Relaxed structures from a DFT study of Ru on Ti's site in TiO2 (P42/mnm)

They can include metastable forms, forms that only their symmetry keeps from distorting, and reference structures, such as a clean host or a free molecule. Many lattices were held, and may come from another functional. Learned potentials proposed many of the starting structures, and made any amorphous part.

A supercell with the defect (96 O, 1 Ru and 47 Ti atoms, net moment 2 μB), relaxed in HSE06:
144
Lattice="0 9.1924 8.8595 9.1924 0 -8.8595 0 9.1924 -8.8595" pbc="T T T"
O 7.788 7.787 -14.763
O 8.301 5.492 -13.289
Ti 6.906 6.901 -13.277
O 5.493 8.3 -13.289
O 8.297 10.087 -13.274
Ti 6.905 11.478 -13.287
Ti 9.189 4.592 -11.812
O 7.788 7.786 -11.811
Ti 4.595 9.179 -11.811
Ti 9.191 9.192 -11.821
O 5.998 10.598 -11.809
O 7.786 12.386 -11.809
O 8.297 5.488 -10.335
Ti 6.89 6.889 -10.33
O 5.489 8.296 -10.336
O 3.698 10.083 -10.336
O 8.298 10.086 -10.333
Ti 6.902 11.491 -10.345
O 5.489 12.896 -10.331
O 8.302 14.687 -10.336
O 7.787 3.189 -8.859
Ti 4.596 4.595 -8.858
O 6 5.999 -8.86
O 3.19 7.786 -8.86
O 7.786 7.785 -8.859
Ti 4.605 9.211 -8.857
O 5.997 10.595 -8.859
O 7.789 12.387 -8.859
Ti 4.601 13.79 -8.86
Ti 9.181 13.792 -8.854
Ti 6.88 2.303 -7.395
O 5.487 3.705 -7.382
O 3.706 5.486 -7.382
O 8.297 5.488 -7.383
Ti 2.313 6.882 -7.384
Ti 6.891 6.893 -7.385
O 5.489 8.297 -7.384
O 3.699 10.082 -7.383
O 8.298 10.087 -7.387
Ti 2.305 11.507 -7.367
Ti 6.903 11.487 -7.381
O 5.49 12.896 -7.388
O 8.303 14.687 -7.384
Ti 6.883 16.087 -7.36
O 8.277 0.915 -7.331
O 0.916 8.276 -7.332
O 5.993 1.408 -5.899
O 3.191 3.19 -5.905
O 7.784 3.198 -5.899
Ti 4.6 4.595 -5.891
Ti 9.174 4.587 -5.904
O 1.41 5.993 -5.898
O 6.001 6.001 -5.905
O 3.199 7.782 -5.899
O 7.787 7.787 -5.908
Ti 0.007 9.196 -5.934
Ti 4.591 9.187 -5.906
O 1.405 10.597 -5.903
O 5.998 10.598 -5.91
O 3.189 12.38 -5.913
O 7.787 12.387 -5.911
Ti 4.598 13.789 -5.909
O 6.005 15.196 -5.913
O 5.488 3.705 -4.424
O 3.706 5.487 -4.424
O 8.3 5.492 -4.43
Ti 2.286 6.903 -4.425
Ti 6.903 6.905 -4.438
O 0.896 8.296 -4.415
O 5.493 8.3 -4.429
O 3.7 10.084 -4.43
O 8.297 10.088 -4.444
Ti 2.287 11.486 -4.419
Ti 6.9 11.48 -4.433
O 0.893 12.892 -4.43
O 5.487 12.897 -4.436
O 3.706 14.679 -4.435
Ti 4.595 4.598 -2.952
O 7.788 7.787 -2.956
Ti 4.596 9.198 -2.955
O 1.406 10.597 -2.952
O 5.994 10.602 -2.961
O 3.191 12.383 -2.955
O 7.783 12.391 -2.96
Ti 4.591 13.793 -2.97
O 1.409 15.186 -2.961
O 6.002 15.193 -2.955
O 3.199 16.976 -2.961
O 3.189 3.188 -2.947
O 1.406 5.997 -2.949
O 6.004 6.004 -2.947
O 3.195 7.786 -2.949
Ti 9.189 9.195 -2.922
Ti 0.015 13.8 -2.95
Ti 2.308 2.303 -1.496
O 0.891 3.697 -1.476
O 3.704 5.488 -1.472
Ti 2.294 6.898 -1.475
Ti 6.883 6.887 -1.492
O 0.895 8.297 -1.473
O 5.495 8.301 -1.476
O 3.705 10.087 -1.475
O 8.277 10.108 -1.528
Ti 2.296 11.497 -1.472
Ti 6.878 11.51 -1.476
O 0.896 12.896 -1.477
O 5.487 12.898 -1.477
O 3.706 14.679 -1.478
Ti 2.315 16.079 -1.463
O 0.916 17.469 -1.527
Ru 0.001 0 0
O 1.376 1.375 0
O 3.179 3.178 0
Ti 0.007 4.599 0
O 1.404 5.997 0
O 6.014 6.013 -0.001
O 3.196 7.788 -0.001
O 7.817 7.817 0
Ti 0 9.19 0.001
Ti 4.586 9.184 -0.003
O 1.407 10.599 0
O 6.003 10.598 0.001
O 3.193 12.385 0
O 1.406 15.195 -0.001
O 0.891 3.697 1.476
O 3.705 5.488 1.472
Ti 2.291 6.894 1.488
O 0.894 8.297 1.473
O 5.496 8.301 1.476
O 3.704 10.087 1.476
Ti 2.3 11.493 1.472
O 0.896 12.896 1.476
O 1.407 5.998 2.949
O 3.195 7.786 2.949
Ti 0.001 9.194 2.965
Ti 4.6 9.2 2.955
O 1.406 10.598 2.951
Ti 0.008 13.79 2.955
Ti 2.283 6.907 4.429
O 0.896 8.296 4.414
O 3.7 10.084 4.43
Ti 2.295 11.481 4.419
O 0.893 12.892 4.43
O 1.405 10.597 5.904
